Computed values

| formula | symmetry | theory | volume [Å^3/atom] |
|---|---|---|---|
| trigonal Sn2PtSe6 | P-31m, no. 162 | r2SCAN+rVV10+SOC | 25.2 |